1. double perovskite Ba2CdWO6 (space group Fm-3m), Ga substituting for Cd, 1 in 4: DFT-LDA (remark: doubtful) cell spin magnetic moment 0.191 μ_B, largest atomic spin magnetic moment 0.044 μ_B
2. orthorhombic silver thiophosphate (space group Pmn2_1, No. 31), molybdenum at the phosphorus position (Mo(P)), 1 in 4: r²SCAN cell spin magnetic moment 1 μ_B, largest atomic spin magnetic moment 0.631 μ_B
3. rhombohedral Al6C3N2 (space group R-3m, No. 166), vanadium at the aluminum position (next to 1 N), 1 in 24: N12 (remark: doubtful: the cell isn't fully relaxed) cell spin magnetic moment 1.3 μ_B, largest atomic spin magnetic moment 1.320 μ_B
4. Ga5Al3P8 (space group Pm), Sn substituting for P (site 1 of 8), 1 in 16: GGA-PBEsol (remark: doubtful: the moment doesn't fit the electron count, so bands are partly filled on this k-mesh) cell spin magnetic moment 0.556 μ_B, largest atomic spin magnetic moment 0.094 μ_B
5. monoclinic BaBr2HgO2Pb (space group Cm, No. 8), neutral bromine-on-lead antisite defect (Br(Pb)), 28-atom cell: MVS cell spin magnetic moment 1.002 μ_B, largest atomic spin magnetic moment 0.425 μ_B
6. cubic europium hafnate (space group Fd-3m, No. 227), neutral oxygen vacancy (V(O)) (next to 2 Hf), 44-atom cell: HSE cell spin magnetic moment 50 μ_B, largest atomic spin magnetic moment 6.233 μ_B
7. monoclinic HLi3O4Te (space group P2_1/m, No. 11), neutral lithium-on-tellurium antisite defect (Li(Te)), 36-atom cell: r²SCAN cell spin magnetic moment 3 μ_B, largest atomic spin magnetic moment 0.858 μ_B
8. high-temperature Ge3Ru2, titanium at the ruthenium position (Ti(Ru)) (site 1 of 3), 1 in 16: DSH (remark: doubtful: the moment doesn't fit the electron count, so bands are partly filled on this k-mesh) cell spin magnetic moment 1.5 μ_B, largest atomic spin magnetic moment 0.625 μ_B